{"formula": "B diffusion along the Σ5 (001) twist grain boundary in bcc Mo", "xc": "RPBE", "remark": "the same calculation in r2SCAN missed its lab check", "excess energy of B on a substitutional site over the most favorable B configuration there [eV]": 0.95, "energy of interstitial B above the most favourable B configuration there [eV]": 0.00}
{"formula": "B diffusion along the coincidence interface of Ru(0001) with Ti-terminated TiN(111)", "case": "matched at 16:13 surface cells, rotated by 13.9°, TiN strained by 0.3% and 0.3%", "xc": "DFT-r2SCAN", "remark": "this method missed its lab check; an idealized interface", "excess energy of B on a substitutional site over the most favorable B configuration there [eV]": 0.65, "energy of interstitial B above the most favourable B configuration there [eV]": 0.00}
{"formula": "B diffusion along the Σ11 (113)[1-10] symmetric tilt grain boundary in bcc W", "xc": "DFT-r2SCAN", "remark": "this method missed its lab check", "excess energy of B on a substitutional site over the most favorable B configuration there [eV]": 2.05, "energy of interstitial B above the most favourable B configuration there [eV]": 0.00}
{"formula": "boundary diffusion of B in hcp Ru along the (11-22)[1-100] symmetric tilt boundary", "xc": "RPBE", "remark": "the same calculation in r2SCAN missed its lab check", "excess energy of B on a substitutional site over the most favorable B configuration there [eV]": 1.91, "energy of interstitial B above the most favourable B configuration there [eV]": 0.00}
{"formula": "B diffusion along the Σ5 (001) twist grain boundary in fcc Ir", "xc": "DFT-r2SCAN", "remark": "this method missed its lab check", "excess energy of B on a substitutional site over the most favorable B configuration there [eV]": 0.83, "energy of interstitial B above the most favourable B configuration there [eV]": 0.00}